Within r2SCAN+rVV10, the Ta2C(01−12)/Li(110) interface is found to have an ideal work of separation of 2.20 J m-2, a min(W_sep, 2γ_metal) of 1.10 J m-2, an equilibrium contact angle of 0 deg and an interfacial distance of 1.75 Å.

cubic Li3NbO4(110) grown on trigonal SiO2(10-11), lattice match 2 was studied in r2SCAN+rVV10, where its closest atomic contact across the interface equals 1.62 Å.

Within r2SCAN+rVV10, cubic Ag(111) grown on orthorhombic BaNb2O6(010) (remark: this method failed a lab check: work of separation) is found to have an ideal work of separation of 0.615 J m-2.

Within r2SCAN+rVV10 with HSE06 band edges, the rhombohedral GaGeTe(0001)/cubic Ge(111) heterointerface is found to have a ΔEv (GaGeTe relative to Ge) of -0.111 eV and a ΔEc (GaGeTe relative to Ge) of 0.0218 eV.